Simulation summary

| Formula | System | Functional | Remark | Result |
|---|---|---|---|---|
| amorphous indium zinc oxide with an atomic In:Zn ratio of 2:1 | O atom (bonded to 2 In and 1 Zn; 3.04 Å from the defect) at an O vacancy (charge +2; the missing O was bonded to 3 In; nearest metals In at 2.3 Å, In at 2.3 Å, In at 2.4 Å, Zn at 3.1 Å and In at 3.6 Å) | r2SCAN | not checked against measurements; a learned potential made the glass; without the cell's charged background, about 0.2 eV higher per unit of positive charge; with the core hole its sign may differ | initial-state O 1s binding-energy shift (relative to its element's mean in the defect-free film) 0.09 eV; initial-state O 1s binding-energy shift (relative to the same atom without the defect) 0.69 eV |
| Be/Si co-doped zinc-blende AlN (4.17% Be and 4.17% Si, as fractions of cation sites) | fully relaxed, single Al44Be2Si2N48 SQS | r2SCAN+rVV10 | not checked against measurements | energy relative to the wurtzite phase 51.7 meV per formula unit |